DFT results

the gas-phase reaction AlMe2(NHEt) → AlMe2 + NHEt
functional: a collision-limit estimate on r2SCAN-D4//PBE0-D3(BJ)
remark: not checked against measurements
upper-limit estimate of log10(k_∞ / s⁻¹) at T = 200 °C: -25.0
upper-limit estimate of log10(k_∞ / s⁻¹) at T = 300 °C: -17.3
upper-limit estimate of log10(k_∞ / s⁻¹) at T = 400 °C: -12.0

gas-phase reaction BaCp2 → BaCp + Cp
functional: a collision-limit estimate on CCSD(T)//PBE0-D3(BJ)
remark: not checked against measurements
upper-limit estimate of log10(k_∞ / s⁻¹) at T = 200 °C: -22.6
upper-limit estimate of log10(k_∞ / s⁻¹) at T = 300 °C: -15.5
upper-limit estimate of log10(k_∞ / s⁻¹) at T = 400 °C: -10.4

the gas-phase reaction NbCl5 → NbCl4 + Cl
functional: a collision-limit estimate on ωB97M-V//PBE0-D3(BJ)
remark: not checked against measurements
upper-limit estimate of log10(k_∞ / s⁻¹) at T = 200 °C: -11.9
upper-limit estimate of log10(k_∞ / s⁻¹) at T = 300 °C: -6.8
upper-limit estimate of log10(k_∞ / s⁻¹) at T = 400 °C: -3.2

the gas-phase reaction Ge(dmp)2 → Ge(dmp) + dmp, dmp: 3-dimethylaminopropyl
functional: a collision-limit estimate on ωB97M(2)//PBE0-D3(BJ)
remark: not checked against measurements
upper-limit estimate of log10(k_∞ / s⁻¹) at T = 200 °C: -9.9
upper-limit estimate of log10(k_∞ / s⁻¹) at T = 300 °C: -4.4
upper-limit estimate of log10(k_∞ / s⁻¹) at T = 400 °C: -0.5